{"formula": "InGaAl₂N₄", "sg": "P4̄2m", "case": "+1.6% uniaxial strain parallel to [001]", "xc": "WC", "effective mass of electrons [mₑ]": 0.20}
{"formula": "HfSSe", "sg": "P3m1", "xc": "LDA", "effective mass of electrons [mₑ]": 0.44}
{"formula": "SnGeSi₂O₈", "sg": "Immm", "xc": "PBE", "effective mass of electrons [mₑ]": 0.31}
{"formula": "39R-silicon carbide", "case": "+2.25% uniaxial strain parallel to [0001]", "xc": "r2SCAN+rVV10", "effective mass of electrons [mₑ]": 0.50, "experiment": "unstrained SiC (phase not stated): electron mass = 0.6 m_e (mean value)"}
{"formula": "AgY₃S₃TeSe", "sg": "P6̄", "xc": "PBEsol", "remark": "doubtful", "effective mass of electrons [mₑ]": 0.98}
{"formula": "lonsdaleite (carbon)", "sg": "P6₃/mmc", "case": "ε_biax = -1% in the (0001) plane", "xc": "PBE", "effective mass of electrons [mₑ]": 0.38, "experiment": "unstrained C (diamond, Fd-3m): electron mass = 0.386 m_e (single crystal, conductivity, time-resolved cyclotron resonance)"}
{"formula": "YInAl2O6", "sg": "P-3m1", "xc": "r²SCAN", "effective mass of electrons [mₑ]": 0.44}
{"formula": "Cd₄Pb₂S₃Se₃", "sg": "P3m1", "xc": "PBEsol", "effective mass of electrons [mₑ]": 0.29}
{"formula": "orthorhombic silicon disulfide", "sg": "Ibam", "xc": "rev-vdW-DF2", "effective mass of electrons [mₑ]": 0.91}
{"formula": "Al₃AsSb₂", "sg": "P3m1", "xc": "LDA", "effective mass of electrons [mₑ]": 0.11}
{"formula": "Sc₃InN₄", "sg": "R3̄m", "case": "+2.4% strain along [0001], no Poisson relaxation", "xc": "PBEsol", "effective mass of electrons [mₑ]": 0.41}
{"formula": "NbSeI₂", "case": "nanosheet", "xc": "r²SCAN", "remark": "doubtful", "effective mass of electrons [mₑ]": 0.35}
{"formula": "Ba₂YInSe₅", "sg": "Cmc2₁", "case": "ε_biax = +1% in the (001) plane", "xc": "PBE", "effective mass of electrons [mₑ]": 0.22}
{"formula": "cubic potassium hexabromotellurate", "sg": "Fm3̄m", "xc": "GLLB-SC", "effective mass of electrons [mₑ]": 0.44}
{"formula": "LaYSc2O6", "sg": "Pm", "xc": "WC", "effective mass of electrons [mₑ]": 1.07}
{"formula": "CdZn3Se4", "sg": "P-43m", "xc": "GLLB-SC", "effective mass of electrons [mₑ]": 0.11}
{"formula": "manganese(II) sulfide", "sg": "Cmc2₁", "case": "shear strain of +3% between the [100] and [010] directions", "xc": "PBEsol", "remark": "doubtful", "effective mass of electrons [mₑ]": 1.94}
{"formula": "Mo2S3Se", "sg": "P3m1", "xc": "LDA", "effective mass of electrons [mₑ]": 0.55}
{"formula": "YScInN₃", "sg": "P3m1", "xc": "LDA", "effective mass of electrons [mₑ]": 0.46}
{"formula": "Sn₂GeSi₃N₈", "sg": "Pm", "xc": "r²SCAN", "effective mass of electrons [mₑ]": 0.33}
{"formula": "In₃Al₂P₃As₂", "sg": "Cm", "case": "ε_biax = +1.5% in the (001) plane", "xc": "PBE", "effective mass of electrons [mₑ]": 0.08}
{"formula": "sodium manganese dioxide", "sg": "P2/c", "case": "(010) in-plane biaxial strain of -2.4%, no out-of-plane cell relaxation", "xc": "PBEsol", "remark": "doubtful", "effective mass of electrons [mₑ]": 2.11}
{"formula": "Li₂TaNbO₆", "sg": "C2", "xc": "WC", "effective mass of electrons [mₑ]": 1.68}
{"formula": "BaCaZr₂O₆", "sg": "P4/mmm", "xc": "AM05", "effective mass of electrons [mₑ]": 0.50}